{"compound": "amorphous In-Ga-Zn-O (In:Ga:Zn = 1:3:2)", "system": "H atom (neighbours Ga at 1.69 Å (which has 3 O), Ga at 1.73 Å (3 O); nearest O at 2.63 and 2.64 Å) at an O vacancy holding one H (charge 0; as H on metal; the missing O was bonded to 1 In and 2 Ga; nearest metals Ga at 1.8 Å, Ga at 2.0 Å, In at 2.4 Å, Zn at 3.3 Å and In at 3.6 Å)", "method": "HSE06 on r2SCAN geometries", "remark": "a learned potential made the glass; this form is never the stable one in HSE06", "l = 0 component of the spin population in the atom's PAW augmentation sphere [electrons]": 0.004}
{"compound": "a-GaZnO (Ga:Zn = 1:2)", "system": "O atom (bonded to 1 Ga and 3 Zn at 1.87 to 2.45 Å), defect-free, quenched sample 5", "method": "HSE06 on r2SCAN geometries", "remark": "such values missed their lab check; a learned potential made the glass", "¹⁷O C_Q [MHz]": 3.11}
{"compound": "substitutional Ir at a site 2.1 Å below the Ru(0001) surface", "method": "BEEF-vdW on rescaled rev-vdW-DF2 geometries", "remark": "the same calculation in rev-vdW-DF2 missed its lab check on pure metals", "E_f(Ir_Ru) with respect to solid Ir and Ru [eV]": -0.06, "solute segregation energy (zero at the corresponding site 4.2 Å deep, negative where this site is more stable) [eV]": 0.17}
{"compound": "zinc-blende GaAs", "space_group": "F-43m", "system": "Ga on As's site next to interstitial H, charge 0, spin 1/2, about Cs symmetry, nucleus: H with 2 Ga at 1.66 to 1.69 Å, part of the defect, 1.69 Å from the atom with the most spin", "method": "DD-PBE0 on HSE06 geometries", "isotropic component of the ¹H hyperfine tensor [MHz]": -6.34, "¹H dipolar hyperfine coupling T (A∥ = a_iso + 2T) [MHz]": 3.33, "N↑ − N↓ in the atom's Voronoi cell [electrons]": 0.042}
{"compound": "B_i at the CoSi2(111)/3C-SiC(111) CSL interface (both surfaces Si-terminated)", "system": "one solute atom per 1.10 nm², matched at 9:13 surface cells, rotated by 13.9°, SiC strained by 1.5% and 1.5%", "method": "RPBE", "remark": "the same calculation in r2SCAN missed its lab check; an idealized interface, with no sites tried inside the SiC; it's nearly two separate defects in one place; on the faces it's nearly two separate defects", "change in ideal work of separation per segregant atom, Rice-Wang thermodynamic model, segregant on the CoSi2 fracture surface (negative if embrittling) [eV]": 0.50}
{"compound": "rhombohedral perovskite LAO", "system": "substitutional Mg impurity at the Al site complexed with a substitutional N impurity at the O site, in its lowest form at each charge", "method": "r²SCAN", "remark": "rough, as the host's stress is far from linear; not checked against measurements", "lowest of the three principal elastic dipole components, charge +4, Fermi level pinned to the VBM (positive = lattice dilation) [eV]": 12.3, "middle eigenvalue of the elastic dipole tensor, charge state +4, EF at the valence band maximum (positive for lattice expansion) [eV]": 26.3, "elastic dipole tensor, max. principal value (q = +4, EF at VBM, > 0 for expansion) [eV]": 39.4}
{"compound": "otherwise clean Si(001)-2×1, with its top layer of Ge", "system": "reaction SiH2Cl* → SiH2* + Cl* (decomposition of an adsorbed fragment; the group's Cl moves to a surface Ge atom that is three or more bonds from its site, and its Si atom bonds to a surface Ge atom that is two bonds from its site) at the two atoms of one dimer (Ge-SiH2Cl and Ge-Cl), 2.36 nm² cell", "method": "r2SCAN+rVV10", "remark": "not checked against measurements; the reference surface relaxed to a lower form", "reaction energy, E(products) − E(reactants) [eV]": 0.37, "reaction energy to the product, at the best site found [eV]": -0.02}
{"compound": "a P vacancy near the interface of pseudomorphic In0.5Ga0.5P on GaAs(001)", "system": "0.7 Å into the In0.5Ga0.5P from interface 1, at a site bonded to 3 Ga + 1 In, Fermi level at the VBM of GaAs, against black P", "method": "HISS", "remark": "one site in one model; includes a wider rearrangement of the stack; not converged with the cell's size; not checked against measurements", "E^f (q = -3) [eV]": 7.50}
{"compound": "aluminum oxide", "space_group": "R-3c, no. 167", "system": "(01-12) cleavage with Sc replacing Al atoms at the fracture plane, corundum-type structure, 2.05 Sc per nm² or 1 per 2 primitive cells of the plane, neutral cell, cut between atomic planes 1.35 Å apart, with O outermost on both sides", "method": "r²SCAN", "decohesion stress at 0.25 Å opening without atomic relaxation [GPa]": 36.5, "decohesion stress at 0.4 Å opening without atomic relaxation [GPa]": 40.4, "decohesion stress at 0.45 Å opening without atomic relaxation [GPa]": 40.2, "decohesion stress at 0.65 Å opening without atomic relaxation [GPa]": 35.8, "decohesion stress at 0.9 Å opening without atomic relaxation [GPa]": 27.3, "decohesion stress at 1.4 Å opening without atomic relaxation [GPa]": 13.3}
{"compound": "low quartz (silica)", "system": "substitutional F impurity at the O site complexed with a substitutional S impurity at the O site, charge 0, spin 1/2, about C1 symmetry", "method": "r2SCAN on HSE06 geometries", "remark": "this charge is never the stable one", "total net spin on fluorine atoms [electrons]": 0.00, "total net spin on oxygen atoms [electrons]": 0.26, "total net spin on sulfur atoms [electrons]": 0.13, "total net spin on silicon atoms [electrons]": 0.60}
{"compound": "wurtzite aluminum nitride", "space_group": "P63mc, no. 186", "system": "substitutional Zn impurity at the Al site complexed with a N-site vacancy, charge +2", "method": "r²SCAN", "remark": "such values missed their lab check, which had only other elements", "initial-state Al 2p BE shift vs. the perfect crystal (avg. of 2 atoms, 2.9 Å from defect center) [eV]": 1.75, "initial-state shift in Al 2p core-electron binding energy (ΔCEBE) from its perfect-crystal value, for a single atom 3.1 Å from the defect center [eV]": 1.38, "initial-state shift in Al 2p core-electron binding energy (ΔCEBE) from its perfect-crystal value, for a single atom 3.2 Å from the defect center [eV]": 0.52, "initial-state Al 2p BE shift vs. the perfect crystal (avg. of 2 atoms, 3.6 Å from defect center) [eV]": 0.53, "initial-state Al 2p BE shift vs. the perfect crystal (avg. of 2 atoms, 3.8 Å from defect center) [eV]": 0.52}
{"compound": "InGaZnO4 (amorphous, low density, 4.75 g/cm³)", "system": "O atom (bonded to 2 In and 1 Ga; to 2 In, 1 Ga and 1 Zn without the defect; 2.77 Å from the defect) at an O vacancy holding one H (charge -1; as H on metal; the missing O was bonded to 2 In, 1 Ga and 1 Zn; nearest metals In at 1.7 Å, Ga at 2.0 Å, In at 2.4 Å, Zn at 2.7 Å and Zn at 3.4 Å)", "method": "HSE06 on r2SCAN geometries", "remark": "such values missed their lab check; a learned potential made the glass; it may ionize in a larger cell; metals trap two of the electrons, and in HSE06 such forms are almost never as stable as charge +1", "¹⁷O C_Q [MHz]": 3.61}
{"compound": "single titanium adatom on a bare InP(110) surface", "method": "r2SCAN+rVV10", "remark": "this method missed its lab check on metal adatoms; the adatom is metastable, as it's lower once it enters or rearranges the surface; it lies within the top layers, so is no ordinary adatom", "E_ads (vs. isolated atom, negative = bound) [eV]": -3.999}
{"compound": "Al(CH3)3* → Al(CH3)2* + CH3* over IrAl(110) terminated by Al and Ir, PF3 precoverage 2.9 nm⁻²", "system": "1.02 nm² cell", "method": "RPBE//rev-vdW-DF2", "remark": "no saddle, as the path falls straight to the products", "apparent activation energy along the proposed path, relative to the reactant in the gas phase [eV]": 0.36}
{"compound": "Sn–O bond cleavage in Sn(OH)3-OSn(OH)3 (a cluster model of SnO2) by H3PO4 in aqueous solution", "system": "2 further explicit waters, etchant at 1 mol/L, a path on which the metal first binds the new group", "method": "ωB97M-V/C-PCM//B3LYP-D4", "remark": "this method missed its lab check; no saddle was found, so a constrained structure stands in for it; includes the metal's uptake of water; the metal may hold too few waters; forms with a further bridge, which can be much lower, were left out", "Gibbs free energy of TS2 (Sn–O bond formation) relative to the separated reactants at 25 °C [kJ mol⁻¹]": -97.5, "TS3 free energy vs. free reactants (Sn-O bond rupture, 25 °C) [kJ mol⁻¹]": -63.6}
{"compound": "rock salt ZnO with Al on 4.17% of the cation sites and compensating vacancies on 2.08% of the cation sites", "system": "stress-free, one quasi-random Zn45Al2O48 cell", "method": "LDA", "remark": "the same calculation in r2SCAN+rVV10 missed its lab check", "total energy relative to the wurtzite structure [meV per formula unit]": 178.3}